Ti13In3 (Amm2, No. 38); DFT-r2SCAN; ΔHf -0.10 eV/atom